Simulation summary

compound; case; functional; remark; Eel(product complex) − Eel(separated reactants) [kJ/mol]
aqueous Sc-N scission with HF2⁻ as the etching species (ScF2(H2O)-NHSc(OH)2(H2O) cluster for ScN); 3 further explicit waters, etchant at 1 mol/L, a path on which the metal first binds the new group; ωB97M-V/SMD//B3LYP-D4; "this method missed its lab check; includes the metal's uptake of water; the metal may hold too few waters; forms with a further bridge, which can be much lower, were left out"; -289.3